1. zinc-blende Ge<sub>0.5</sub>Si<sub>0.5</sub>, Cr replacing Ge (Cr<sub>Ge</sub>): DD-RSH-CAM (remark: less sure for a partly filled d or f shell; this method missed its lab check) transition level above valence band (0/-1) 0.61 eV, transition level below conduction band (0/-1) 0.40 eV
2. gaseous Hf(CH2Ph)Cl3, name: (benzyl)trichlorohafnium: binary-encounter-Bethe (BEB) theory on Hartree-Fock orbitals with an ωB97M-V threshold (remark: not checked against measurements; Hartree-Fock's electronic state may differ from DFT's) total electron-impact ionization cross section at 70 eV 26.9 Å², total electron-impact ionization cross section at 100 eV 26.2 Å², total electron-impact ionization cross section at 200 eV 20.6 Å², total electron-impact ionization cross section at 500 eV 12.0 Å², total electron-impact ionization cross section at 1000 eV 7.27 Å²
3. the reaction SiH3Cl* → SiH3* + Cl* on Mo(110): optB88-vdW//rev-vdW-DF2 (remark: not checked against measurements) reaction energy (each species adsorbed separately) -1.00 eV
4. amorphous InGaZnO4 of low density (5.53 g/cm³), O atom (neighbours Zn at 1.96 Å (which has 4 O), Zn at 2.09 Å (4 O), In at 2.11 Å (5 O), In at 2.30 Å (5 O)), defect-free, quenched sample 7: LAK ΔSCF on r2SCAN geometries (remark: not checked against measurements; a learned potential made the glass) core-level O 1s binding-energy shift (relative to its element's mean in the defect-free film) 0.31 eV
5. the aqueous equilibrium [MnF3(H2O)3]⁻ ⇌ [MnF3(OH)(H2O)2]²⁻ + H⁺: r2SCAN-D4/SMD//B3LYP-D4 with 12 explicit outer waters (remark: the same calculation in ωB97M-V/SMD missed its lab check; the method's mean absolute error on like measurements is 2.6 log units) pKa at 25 °C 9.6
6. gaseous WOBr⁻, triplet, anion of: bromooxotungsten: r2SCAN-D4//ωB97X-D3(BJ) (remark: the singlet is spin-contaminated, so the true gap is probably about twice this; a ground state's spin is unsure) electronic energy of the singlet relative to the triplet -0.06 eV
7. polar orthorhombic (Pca21) HfO2 with C on 6.25% of the cation sites, stress-free, one quasi-random Hf30C2O64 cell, single domain, axis 1 the long one and 3 along the polarization as counted from fluorite: DFT (r2SCAN) (remark: not checked against measurements) elastic constant C11 345 GPa, elastic constant C22 373 GPa, elastic constant C33 387 GPa, elastic constant C23 125 GPa, elastic constant C13 107 GPa, elastic constant C12 126 GPa
8. adsorbed CH<sub>3</sub>C(CH<sub>2</sub>)CH<sub>3</sub> on Ru(0001): detailed balance with unit sticking on r2SCAN+rVV10//rev-vdW-DF2 (remark: the same calculation in rev-vdW-DF2 missed its lab check on binding energies) log10 of the desorption rate constant in s⁻¹ (200 °C) -1.7, log10 of the desorption rate constant in s⁻¹ (300 °C) 1.7, log10 of the desorption rate constant in s⁻¹ (400 °C) 4.0
9. Cu2O(100) with 5.6 bridging OH per nm² (a model of copper's native oxide), reaction O-H* + Ru(EtCp)(NC4H4) → O-Ru(NC4H4)* + EtCpH (Ru(EtCp)(NC4H4) = (ethylcyclopentadienyl)(pyrrolyl)ruthenium), 1.43 nm² cell, gas at 10 Pa: transition-state theory on rev-vdW-DF2//r2SCAN+rVV10 (remark: this method missed its lab check on sticking probabilities; a lower path may exist; with estimated vibrations) log10 of the rate constant of the reaction from the adsorbed state in s⁻¹ (250 °C) -6.3
10. oxygen vacancy in amorphous In–Ga–Zn–O (In:Ga:Zn = 2:3:1), 10-site average, 1 In + 2 Ga around O, E<sub>F</sub> = E<sub>CBM</sub>, chemical potential from ½O<sub>2</sub>: hybrid DFT (HSE06) (remark: a learned potential made the glass; not checked against measurements) formation energy (charge +2) 3.50 eV
11. (101)-oriented α-cristobalite SiO<sub>2</sub> with surface Si–H species at an areal density of 4.9 nm⁻², reaction BuSH → SBu* + H* (by S-H scission, opening one of the surface's Si-O bonds; BuSH = butanethiol), 1.63 nm² supercell: HSE06-D3(BJ)//r2SCAN+rVV10 (remark: not checked against measurements) reaction energy (from the separated reactants to the adsorbed products) 0.80 eV
12. InAl7N8 (space group Cm), Cr on Al's site, an ordered alloy, on the 4b site with 4 N neighbours at a mean 1.89 Å, with chemical potentials relative to the elements of -1.55 eV for Cr and -3.06 eV for Al: r2SCAN with HSE06 band edges (remark: not checked against measurements) formation energy with Fermi level at valence band top (charge +2) -1.83 eV, formation energy with Fermi level at valence band top (charge +1) -1.09 eV, formation energy with Fermi level at valence band top (charge 0) 1.57 eV, formation energy with Fermi level at valence band top (charge -1) 5.47 eV, formation energy with Fermi level at valence band top (charge -2) 10.31 eV, formation energy with Fermi level in mid gap 1.18 eV